DFT results

crystal	symmetry	case	method	remark	result	measured
Ga5PAs4	I-4	-	HLE17	-	conduction-band effective mass 0.05 mₑ	-
Ca2RhNiZn	Imm2, No. 44	at 6 gigapascals	hybrid DFT (HSE06)	-	cell volume per atom 18.4 Å³ per atom	-
CsCl-type MnPd	-	+1% equibiaxial strain in (110)	HISS	not the ground state	average DOS within approximately ±0.2 eV of the Fermi level 0.316 states/eV per atom; spin polarisation of the electronic states near the Fermi level -14.05 %; max. atomic spin moment m_s 4.561 μB; E_strain -1.525 meV per atom; avg. in-plane stress (+ = tension) 0.969 GPa	unstrained MnPd (P4/mmm): ordered moment 4.4 μB (for Mn, neutron diffraction)
BaCoPtP2	I-4m2	-	r2SCAN+rVV10	-	average DOS within approximately ±0.2 eV of the Fermi level 0.561 states/eV per atom; spin polarisation of the electronic states near the Fermi level 15.62 %; max. atomic spin moment m_s 1.355 μB	-